Simulation summary

## α-AsRh2
r2SCAN results
B_0: 210 GPa

## rhombohedral GeSn9 [R3m, No. 160]
r2SCAN results
calculated density: 5.559 g/cm3
average nearest-neighbor distance: 2.784 Å
cell parameter a: 4.588 Å
unit-cell parameter c: 56.10 Å
average distance from the Sn site to its 4 nearest neighbors: 2.817 Å

## tetragonal HgSTe2Zn2 [I-4m2, No. 119]
HSE06 results
ω_max(Γ) of the simulation cell: 251.2 cm-1

## BN [F-43m], +1% uniaxial strain along [001]
PET-MAD-S 1.6 (machine-learned potential) results
E_strained − E_unstrained: 1.225 meV/atom
tension-positive uniaxial stress: 6.673 GPa